First-principles data

With phonons at Γ and the response to a field (r2SCAN), we obtain for AgCuInGaTe₄ (space group I4̄) a static dielectric constant εs (AMSET input) of 13.3 and an effective polar phonon energy of 21 meV.
With phonons at Γ and the response to a field (r2SCAN+rVV10), we obtain for Ga₄SnSe₇ (space group Pc) a static dielectric constant εs (AMSET input) of 15.0 and an effective polar phonon energy of 14 meV.
With phonons at Γ and the response to a field (r2SCAN), we obtain for CaZn2O3 (space group Cmc21) a static dielectric constant εs (AMSET input) of 8.8 and an effective polar phonon energy of 68 meV.
With phonons at Γ and the response to a field (r2SCAN+rVV10), we obtain for Ga4TeSe3 (space group P63mc) a static dielectric constant εs (AMSET input) of 9.5 and an effective polar phonon energy of 29 meV.
With phonons at Γ and the response to a field (r2SCAN+rVV10), we obtain for HgCd₂Se₂S (space group Cmc2₁) a static dielectric constant εs (AMSET input) of 12.4 and an effective polar phonon energy of 22 meV.
With phonons at Γ and the response to a field (r2SCAN+rVV10), we obtain for CdZnSeS (space group R3m) a static dielectric constant εs (AMSET input) of 9.7 and an effective polar phonon energy of 33 meV.
Calculations on rhombohedral bismuth(III) telluride (temperature: 600, bands: hse06, carriers: holes, doping: 19) with phonons at Γ and the response to a field (r2SCAN+rVV10) yield a static dielectric constant εs (AMSET input) of 73.5 and an effective polar phonon energy of 16 meV.
Calculations on ZnIn₂SnP₄ (space group I4̄) (temperature: 600, carriers: electrons, doping: 19) with phonons at Γ and the response to a field (r2SCAN+rVV10) yield a static dielectric constant εs (AMSET input) of 12.6 and an effective polar phonon energy of 41 meV.
Calculations on Mg₂SnGeAs₄ (space group I4̄) with phonons at Γ and the response to a field (r2SCAN) yield a static dielectric constant εs (AMSET input) of 12.2 and an effective polar phonon energy of 33 meV.
Calculations on antiperovskite Ca₃SbN (temperature: 600, bands: hse06, carriers: holes, doping: 19) with phonons at Γ and the response to a field (r2SCAN) yield a static dielectric constant εs (AMSET input) of 23.1 and an effective polar phonon energy of 37 meV.
Calculations on CaZn₂P₂ (space group P3̄m1) with phonons at Γ and the response to a field (r2SCAN+rVV10) yield a static dielectric constant εs (AMSET input) of 17.0 and an effective polar phonon energy of 41 meV.
With phonons at Γ and the response to a field (r2SCAN), we obtain for B1 yttrium mononitride a static dielectric constant εs (AMSET input) of 79.1 and an effective polar phonon energy of 68 meV.
With phonons at Γ and the response to a field (r2SCAN+rVV10), we obtain for InGeTe₃ (space group R3̄) (temperature: 600, bands: hse06, carriers: electrons, doping: 19) a static dielectric constant εs (AMSET input) of 17.9 and an effective polar phonon energy of 16 meV.
Calculations on Ga₄GeAs₂Te (space group I4̄2m) with phonons at Γ and the response to a field (r2SCAN+rVV10) yield a static dielectric constant εs (AMSET input) of 15.0 and an effective polar phonon energy of 29 meV.
Calculations on Cu₂CdSiTeS₃ (space group Cm) with phonons at Γ and the response to a field (r2SCAN) yield a static dielectric constant εs (AMSET input) of 10.6 and an effective polar phonon energy of 26 meV.
With phonons at Γ and the response to a field (r2SCAN), we obtain for Mg₂ZnO₃ (space group P3̄m1) (temperature: 300, bands: hse06, carriers: electrons, doping: 19) a static dielectric constant εs (AMSET input) of 13.5 and an effective polar phonon energy of 72 meV.